First-principles data

PET-OMat-S (machine-learned potential) run on FeZr3Si3 [C2/m, no. 12], Ni substitutional on Si (NiSi) (next to 3 Fe), substitution level 1/18 finished: substitution energy = 1.83 eV
r2SCAN meta-GGA run on Au2SeSO8 [P-4, no. 81] finished: density = 6.272 g/cm^3, average nearest-neighbor distance = 1.667 angstrom, a = 6.136 angstrom, c = 4.451 angstrom, avg. distance from S to its 4 NNs = 1.484 angstrom, avg. distance from Se to its 4 NNs = 1.668 angstrom
GGA-PBEsol run on Cu2Ba3Cs2Sb2S10 [P-1, no. 2], Sn substitutional on Sb (SnSb), substitution level 1/4 finished: cell spin magnetic moment = 0.997 μB, highest spin magnetic moment among all atomic sites = 0.096 μB
r2SCAN meta-GGA run on Al4Nb2La (100) [I4/mmm, no. 139], film 14.0 angstroms in thickness finished: WF = 4.27 eV